{"compound": "Nb3O7F", "space_group": "Pnma, orthorhombic", "method": "r2SCAN meta-GGA", "density of states effective mass for electrons [mₑ]": 1.3, "conduction band effective density of states N_c at 300 K [per cm³]": 3.7e+19, "energy distance from the lowest conduction band to the next [eV]": 0.00, "m_h [mₑ]": 3.2, "effective hole mass for density of states calculations [mₑ]": 5.7, "effective density of states at the valence band edge at 300 K [per cm³]": 3.5e+20}
{"compound": "KNa2PSe4", "space_group": "P-421c, tetragonal", "method": "r²SCAN+rVV10", "density of states effective mass for electrons [mₑ]": 0.60, "conduction band effective density of states N_c at 300 K [per cm³]": 1.2e+19, "energy distance from the lowest conduction band to the next [eV]": 0.98, "m_h [mₑ]": 1.7, "effective hole mass for density of states calculations [mₑ]": 1.6, "effective density of states at the valence band edge at 300 K [per cm³]": 5.1e+19}
{"compound": "K6O2IBr", "space_group": "P4/mmm, tetragonal", "method": "r²SCAN+rVV10", "density of states effective mass for electrons [mₑ]": 0.37, "conduction band effective density of states N_c at 300 K [per cm³]": 5.6e+18, "energy distance from the lowest conduction band to the next [eV]": 1.10, "m_h [mₑ]": 1.9, "effective hole mass for density of states calculations [mₑ]": 4.9, "effective density of states at the valence band edge at 300 K [per cm³]": 2.7e+20}
{"compound": "La2Nd2O4Se3", "space_group": "Amm2, orthorhombic", "method": "r2SCAN meta-GGA", "density of states effective mass for electrons [mₑ]": 0.67, "conduction band effective density of states N_c at 300 K [per cm³]": 1.4e+19, "energy distance from the lowest conduction band to the next [eV]": 1.31, "m_h [mₑ]": 0.46, "effective hole mass for density of states calculations [mₑ]": 3.5, "effective density of states at the valence band edge at 300 K [per cm³]": 1.6e+20}